Computed values

[PET-OMat-S (machine-learned potential)] Al₄Au₄TaBa (P4mm): lowest optical phonon at the zone centre (negative if imaginary) = 26.19 cm⁻¹
[GGA-PBEsol] Sc₂Lu₂Si₃ (P6̄m2), at 4 GPa: density of states within about 0.2 eV of the Fermi level = 0.674 states/eV per atom
[GGA-PBE] ZrTiO₄ (P2₁) (remark: doubtful): hole mass (harmonic mean over directions) = 3.464 m_e
[GGA-PBEsol] Li₄AsH (I4₁/a): volume = 14.8 Å³/atom
[LAK] SnBiSbTe4, sheet, +2% uniaxial strain in its plane, at right angles to a shortest lattice vector (remark: doubtful): electron affinity = 4.23 eV
[GGA-PBEsol] ScLu₄LiS₈ (F4̄3m), on the lattice of LiLu4AlS8: hole mass (harmonic mean over directions) = 0.638 m_e
[PBE+D3(BJ)] VBiSe₄ (P6̄m2): volume = 23.0 Å³/atom
[GGA-PBEsol] TlLaMg (P6̄2m), +1.6% uniaxial strain along [11-20], other dimensions held: mean distance to the nearest neighbour = 3.114 Å, shortest distance from Mg to its first shell of neighbours = 2.999 Å, longest distance from Mg to its first shell of neighbours = 3.765 Å
[GGA-PBE] Al₆ZnSiN₈ (Pm), -1.5% biaxial strain in the (010) plane: lattice constant a = 4.948 Å, lattice constant b = 6.361 Å, lattice constant c = 5.305 Å, density = 3.654 g/cm³, mean distance to the nearest neighbour = 1.838 Å, shortest distance from Zn to its first shell of neighbours = 2.026 Å
[PET-OMat-S (machine-learned potential)] CeFeCoP2 (I-4m2): formation energy = -1.01 eV/atom
[PBE+D3(BJ)] ReMo₂NbS₈ (P3m1) (remark: doubtful): magnetic moment = 0.04 μB/atom
[GGA-PBEsol] TiZrHf₂N₄ (P2/m), +1% biaxial strain in the (001) plane: density of states within about 0.2 eV of the Fermi level = 0.363 states/eV per atom, energy relative to the unstrained cell = 2.889 meV/atom, mean in-plane stress, positive in tension = 4.653 GPa
[PET-MAD-S 1.6+D3(BJ) (machine-learned potential)] Na4SrTe2F2 (P4/mmm): volume = 29.7 Å³/atom
[PBE+D3(BJ)] SiPCl (Ima2): hole mass (harmonic mean over directions) = 1.062 m_e
[GGA-PBEsol] AgNa₃S₂ (Ibam): hole mass (harmonic mean over directions) = 1.243 m_e
[PET-MAD-S 1.6 (machine-learned potential)] Zn₃Pb₂MgS₆ (P4/mmm): volume = 21.0 Å³/atom